DFT results

According to PBEsol+D3(BJ), Sb2S2Se (space group No. 160) has an energy of formation of -0.44 eV/atom.